Computed values

Within r2SCAN meta-GGA, Cu5 Ni1 [Cm] is found to have an electric field gradient V_zz at Ni of 0.58 ×10²¹ V/m², an asymmetry parameter of the electric field gradient at Ni of 0.19, a Ni quadrupolar coupling constant C_Q (absolute value) of 2.29 MHz and a highest NQR transition frequency for Ni of 1.15 MHz. Ca1 Mn1 O8 Se2 [R-3] was studied in r2SCAN+U, where its electric field gradient V_zz at Ca equals -0.79 ×10²¹ V/m², its asymmetry parameter of the electric field gradient at Ca equals 0.00, its Ca quadrupolar coupling constant C_Q (absolute value) equals 0.784 MHz, its highest NQR transition frequency for Ca equals 0.168 MHz, its electric field gradient V_zz at Mn equals -1.16 ×10²¹ V/m² and its asymmetry parameter of the electric field gradient at Mn equals 0.00. Within r2SCAN meta-GGA, Ni2 Rh2 W1 [C2/m] is found to have an electric field gradient V_zz at Rh of -4.46 ×10²¹ V/m² and an asymmetry parameter of the electric field gradient at Rh of 0.58. Ga5 Ir1 Mg1 [P4/mmm] was studied in r2SCAN meta-GGA, where its electric field gradient V_zz at Mg equals -1.76 ×10²¹ V/m², its asymmetry parameter of the electric field gradient at Mg equals 0.00, its Mg quadrupolar coupling constant C_Q (absolute value) equals 8.46 MHz and its highest NQR transition frequency for Mg equals 2.54 MHz. Within r2SCAN meta-GGA, Rh2 Y2 Zn1 [C2/c] is found to have an electric field gradient V_zz at Y of 6.48 ×10²¹ V/m², an asymmetry parameter of the electric field gradient at Y of 0.62, an electric field gradient V_zz at Rh of -13.7 ×10²¹ V/m², an asymmetry parameter of the electric field gradient at Rh of 0.71, an electric field gradient V_zz at Zn of -6.70 ×10²¹ V/m² and an asymmetry parameter of the electric field gradient at Zn of 0.30. Within r2SCAN meta-GGA, Ca6 O8 Zr1 [Fm-3m] is found to have an electric field gradient V_zz at Ca of 2.11 ×10²¹ V/m², an asymmetry parameter of the electric field gradient at Ca of 0.61, a Ca quadrupolar coupling constant C_Q (absolute value) of 2.08 MHz, a highest NQR transition frequency for Ca of 0.428 MHz and an electric field gradient V_zz at Zr of 0.00 ×10²¹ V/m². Mg3Ir4Al [P4/mmm] was studied in r2SCAN meta-GGA, where its electric field gradient V_zz at Al equals -0.41 ×10²¹ V/m², its asymmetry parameter of the electric field gradient at Al equals 0.00, its Al quadrupolar coupling constant C_Q (absolute value) equals 1.47 MHz and its highest NQR transition frequency for Al equals 0.440 MHz. Within r2SCAN meta-GGA, ScTa5C5 [C2/m] is found to have an electric field gradient V_zz at Sc of 0.80 ×10²¹ V/m², an asymmetry parameter of the electric field gradient at Sc of 0.07, a Sc quadrupolar coupling constant C_Q (absolute value) of 4.24 MHz and a highest NQR transition frequency for Sc of 0.908 MHz. Within r2SCAN+rVV10, Ca1 Cl8 Pb1 Sn2 [P-1] is found to have an electric field gradient V_zz at Sn of -7.44 ×10²¹ V/m² and an asymmetry parameter of the electric field gradient at Sn of 0.39. HoTeI [Pmmn] was studied in r2SCAN+rVV10, where its electric field gradient V_zz at Te equals 4.25 ×10²¹ V/m², its asymmetry parameter of the electric field gradient at Te equals 0.03, its electric field gradient V_zz at I equals -15.3 ×10²¹ V/m², its asymmetry parameter of the electric field gradient at I equals 0.22, its I quadrupolar coupling constant C_Q (absolute value) equals 255 MHz and its highest NQR transition frequency for I equals 75.7 MHz. Within r2SCAN meta-GGA, Ba14 Li5 N6 Na11 [F-43m] is found to have an electric field gradient V_zz at N of -0.63 ×10²¹ V/m², an asymmetry parameter of the electric field gradient at N of 0.06, a N quadrupolar coupling constant C_Q (absolute value) of 0.312 MHz and a highest NQR transition frequency for N of 0.239 MHz. Within r2SCAN meta-GGA, Au2 Mo1 Pd5 [I4/mmm] is found to have an electric field gradient V_zz at Mo of -1.91 ×10²¹ V/m², an asymmetry parameter of the electric field gradient at Mo of 0.12, a Mo quadrupolar coupling constant C_Q (absolute value) of 1.02 MHz and a highest NQR transition frequency for Mo of 0.305 MHz. Within r2SCAN+rVV10, C9H3Cl4NO2 [P212121] is found to have an electric field gradient V_zz at N of -10.6 ×10²¹ V/m², an asymmetry parameter of the electric field gradient at N of 0.37, a N quadrupolar coupling constant C_Q (absolute value) of 5.23 MHz and a highest NQR transition frequency for N of 4.41 MHz. Ir1 Nb2 Ni2 [P4/mbm] was studied in r2SCAN meta-GGA, where its electric field gradient V_zz at Nb equals 1.70 ×10²¹ V/m², its asymmetry parameter of the electric field gradient at Nb equals 0.93, its Nb quadrupolar coupling constant C_Q (absolute value) equals 13.1 MHz, its highest NQR transition frequency for Nb equals 2.03 MHz, its electric field gradient V_zz at Ni equals 6.78 ×10²¹ V/m² and its asymmetry parameter of the electric field gradient at Ni equals 0.39. Au2 Ba3 Rh2 [C2/m] was studied in r2SCAN meta-GGA, where its electric field gradient V_zz at Rh equals 6.23 ×10²¹ V/m² and its asymmetry parameter of the electric field gradient at Rh equals 0.57. Mn3 Na1 O12 V4 [C2/m] was studied in r2SCAN+U, where its electric field gradient V_zz at Na equals 0.12 ×10²¹ V/m², its asymmetry parameter of the electric field gradient at Na equals 0.27, its Na quadrupolar coupling constant C_Q (absolute value) equals 0.308 MHz and its highest NQR transition frequency for Na equals 0.156 MHz. Within r2SCAN+rVV10, Pd1 Te2 Y6 [P-62m] is found to have an electric field gradient V_zz at Pd of 15.2 ×10²¹ V/m², an asymmetry parameter of the electric field gradient at Pd of 0.01, a Pd quadrupolar coupling constant C_Q (absolute value) of 243 MHz, a highest NQR transition frequency for Pd of 72.9 MHz, an electric field gradient V_zz at Te of -9.54 ×10²¹ V/m² and an asymmetry parameter of the electric field gradient at Te of 0.10. Within r2SCAN meta-GGA, Ni1 Sb2 Sc1 [P4/nmm] is found to have an electric field gradient V_zz at Sc of -1.09 ×10²¹ V/m², an asymmetry parameter of the electric field gradient at Sc of 0.00, a Sc quadrupolar coupling constant C_Q (absolute value) of 5.81 MHz, a highest NQR transition frequency for Sc of 1.24 MHz, an electric field gradient V_zz at Ni of 1.39 ×10²¹ V/m² and an asymmetry parameter of the electric field gradient at Ni of 0.00. Bi2 Cd1 [Pnnm] was studied in r2SCAN+rVV10, where its electric field gradient V_zz at Cd equals -7.61 ×10²¹ V/m², its asymmetry parameter of the electric field gradient at Cd equals 0.88, its electric field gradient V_zz at Bi equals -33.5 ×10²¹ V/m², its asymmetry parameter of the electric field gradient at Bi equals 0.52, its Bi quadrupolar coupling constant C_Q (absolute value) equals 342 MHz and its highest NQR transition frequency for Bi equals 55.8 MHz. Within r2SCAN+rVV10, Cd2SbP2I [C2/c] is found to have an electric field gradient V_zz at P of -6.92 ×10²¹ V/m², an asymmetry parameter of the electric field gradient at P of 0.67, an electric field gradient V_zz at I of -21.3 ×10²¹ V/m², an asymmetry parameter of the electric field gradient at I of 0.34, an I quadrupolar coupling constant C_Q (absolute value) of 355 MHz and a highest NQR transition frequency for I of 104 MHz. Within r2SCAN meta-GGA, Al2 Ga1 Zn9 [P4/mmm] is found to have an electric field gradient V_zz at Ga of 0.61 ×10²¹ V/m², an asymmetry parameter of the electric field gradient at Ga of 0.00, a Ga quadrupolar coupling constant C_Q (absolute value) of 2.52 MHz, a highest NQR transition frequency for Ga of 1.26 MHz, an electric field gradient V_zz at Al of -0.12 ×10²¹ V/m² and an asymmetry parameter of the electric field gradient at Al of 0.00. Ba2 Pd1 Rh3 Sn4 [P-4m2] was studied in r2SCAN meta-GGA, where its electric field gradient V_zz at Ba equals 1.17 ×10²¹ V/m², its asymmetry parameter of the electric field gradient at Ba equals 0.62, its Ba quadrupolar coupling constant C_Q (absolute value) equals 6.67 MHz, its highest NQR transition frequency for Ba equals 3.54 MHz, its electric field gradient V_zz at Pd equals 8.73 ×10²¹ V/m² and its asymmetry parameter of the electric field gradient at Pd equals 0.00. Sr4 Y1 Zn5 [P4/mmm] was studied in r2SCAN meta-GGA, where its electric field gradient V_zz at Y equals 6.44 ×10²¹ V/m² and its asymmetry parameter of the electric field gradient at Y equals 0.00. Within r2SCAN meta-GGA, Ca3Au4Sn4 [Immm] is found to have an electric field gradient V_zz at Sn of 5.14 ×10²¹ V/m² and an asymmetry parameter of the electric field gradient at Sn of 0.54.